Simulation summary

| Crystal | System | Theory | Greatest force pulling the SiI back [eV/Å] | Rise of the SiI at the greatest force [Å] | Angle of its flight from the normal (as the SiI comes clear) [degrees] | Kinetic energy of its lateral motion (as the SiI comes clear) [eV] | Kinetic energy of its rotation and vibration (as the SiI comes clear) [eV] | Kinetic energy of the slab (as the SiI comes clear) [eV] |
|---|---|---|---|---|---|---|---|---|
| H-terminated Si(100)-(2×1) (initially one H per dimer atom) with 0.8 H atoms per nm² replaced by I | recoil ejection of SiI from the surface, kick along the outward normal to the group SiI as a whole, which has 3 Si-Si bonds to the surface and whose Si lies 2.29 Å below the highest atom, 1.18 nm² cell at 0 K, one trajectory after a recoil of 33.0 eV | r2SCAN molecular dynamics | 4.56 | 1.14 | 4 | 0.08 | 0.46 | 0.61 |